First-principles data

* (100)-oriented SnSi2Ge3 surface [No. 31], H-terminated 8.1 Å slab: r2SCAN ionisation energy 4.71 eV
* (100)-oriented ordered Ge0.8Si0.2 surface [No. 12], H-terminated 11.5 Å slab: HSE06@PBE ionisation energy 4.95 eV
* CdHgZnTe3 [Imm2], (010) surface, 9.0 Å film: WC ionisation energy 5.12 eV
* GaAlN2, (11-20) film, about 8 Å thick, with In for the outermost Ga: LDA ionisation energy 5.52 eV
* (11-20)-oriented GaIn2As3 surface [No. 156], 6.4 Å thick film: LDA ionisation energy 5.14 eV
* BiSbS3 [No. 8], freestanding sheet, number of layers: 1: PBE+D3 (remark: doubtful) ionisation energy 6.25 eV
* 1T-platinum(IV) selenide, freestanding sheet, 2-layer: PBEsol ionisation energy 4.82 eV
* (11-20)-oriented magnesium germanium nitride surface [No. 160], 9.6 Å thick film: r2SCAN+D3(BJ) ionisation energy 5.05 eV